Pt (Fm-3m), A step (close-packed, with a square microfacet) on the (111) surface, unreconstructed, one layer high, from the vicinal (112) surface with terraces 6.4 Å wide by GGA-PBEsol (remark: the same calculation in r2SCAN+rVV10 missed its lab check) -> energy to form one repeat length of step edge 402 meV, formation energy per unit length of step edge 145.1 meV/Å
Ni (nickel) (Fm-3m), open [11-2] step on the (111) surface, non-reconstructed (132) vicinal slab, 1 ML step height, 4.9 Å terrace width by r²SCAN+rVV10 on rescaled PBEsol geometries (remark: this method missed its lab check) -> energy to form one repeat length of step edge 902 meV, formation energy per unit length of step edge 212.2 meV/Å
Ir (iridium) (Fm-3m), ledge along [001] on the (110)-oriented surface, non-reconstructed (210) vicinal slab, 1 ML step height, 4.1 Å terrace width by GGA-PBEsol (remark: the same calculation in r2SCAN+rVV10 missed its lab check) -> energy to form one repeat length of step edge 383 meV, formation energy per unit length of step edge 99.8 meV/Å
TiN (titanium(III) nitride) (Fm-3m), open step along [11-2] on the Ti-terminated (111) surface, unreconstructed single-layer step, (243) vicinal, 8.9 Å terraces, lowest-energy PBEsol edge termination at midway chemical potentials, least-coordinated atom Ti with 3 neighbours, 1 excess N per period relative to bulk and terraces by r²SCAN+rVV10 on rescaled PBEsol geometries (remark: this method missed its lab check; run without spin, though a magnetic state lies lower; the unreconstructed terrace may be unstable against steps) -> formation energy per step period at the center of the chemical potential range bounded by the pure elements -1103 meV, step energy per unit length at chemical potentials midway between the pure-element limits -212.7 meV/Å, titanium-rich step-edge formation energy per repeat (μ_Ti at its pure-element value) 943 meV, nitrogen-rich step-edge formation energy per repeat (μ_N at its pure-element value) -3148 meV
Rh (metallic rhodium) (Fm-3m), ledge along [1-12] on the (110)-oriented surface, non-reconstructed (5 3 -1) vicinal slab, 1 ML step height, 4.4 Å terrace width by GGA-PBEsol (remark: the same calculation in r2SCAN+rVV10 missed its lab check) -> energy to form one repeat length of step edge 324 meV, formation energy per unit length of step edge 70.0 meV/Å
Ti (titanium) (P63/mmc), open [1-100] step on the (0001) surface, average of the two alternating single-layer steps on the unreconstructed stepped (11-27) surface with 5.1 Å wide terraces by LDA on rescaled PBEsol geometries (remark: the same calculation in r2SCAN+rVV10 missed its lab check) -> energy to form one repeat length of step edge 577 meV, formation energy per unit length of step edge 116.3 meV/Å
W (wolfram) (Im-3m), ledge along [010] on the (100)-oriented surface, non-reconstructed (901) vicinal slab, 1 ML step height, 14.2 Å terrace width by GGA-PBEsol (remark: the same calculation in r2SCAN+rVV10 missed its lab check; not converged with the slab's thickness or the k-mesh; the unreconstructed terrace may be unstable against steps) -> energy to form one repeat length of step edge -61 meV, formation energy per unit length of step edge -19.4 meV/Å